Calculations on ordered In₀.₅Ga₀.₅As [Pmn2₁] (with the lattice vectors of InGaP₂) with LAK yield a computed smallest valence-to-conduction band gap at the same k-point of 1.536 eV. When unstrained In0.5Ga0.5As (alloy, F-43m) is measured, the band gap is 0.75 eV. Calculations on an ultrathin sheet of GeSb₂S₄ with PBEsol (remark: doubtful: the gap is so narrow that the bands may be crossed or inverted) yield a computed smallest valence-to-conduction band gap at the same k-point of 0.347 eV. With rev-vdW-DF2, we obtain for tetragonal YOCl [P4/nmm] (+3% biaxial strain in the (001) plane, other dimensions held) a computed smallest valence-to-conduction band gap at the same k-point of 5.016 eV. With PBEsol, we obtain for TaNbO₅ [Pmc2₁] (-2.25% (001) biaxial strain, out-of-plane dimension fixed) a computed smallest valence-to-conduction band gap at the same k-point of 2.792 eV. With PBEsol, we obtain for TiSiC₂ [P6₃mc] ((0001) plane strained biaxially by -1.5%) a computed smallest valence-to-conduction band gap at the same k-point of 1.147 eV. Calculations on Cu₂GaAlO₄ [P3̄m1] with HSE06 yield a computed smallest valence-to-conduction band gap at the same k-point of 3.925 eV. With HSE06@PBE, we obtain for SnPtS₂Se₂ [P3m1] a computed smallest valence-to-conduction band gap at the same k-point of 1.864 eV. With HSE06, we obtain for 6H-SiC ([0001] axis strained uniaxially by +1.5%) a computed smallest valence-to-conduction band gap at the same k-point of 4.125 eV. Experimentally, unstrained SiC (3C, F-43m) has a smallest direct gap of 6.0 eV (298 K).